Compound & Space group & Case & Method & Calculated bandgap [eV] \\
\hline
(001)-oriented LaNiCu$_2$ surface & P$\bar{1}$ & 6.0 Å film & HSE12s & 0.00 \\
(110)-oriented Nb$_5$Ru$_3$ surface & P4/mmm & 11.2 Å film & MS-B86bl & 0.00 \\
SbAs2Se6 & C2/c & (110) surface, 15.8 Å film & optB86b-vdW & 0.00 \\
Mg$_2$In$_7$ & P$\bar{3}$1m & - & WC & 0.00 \\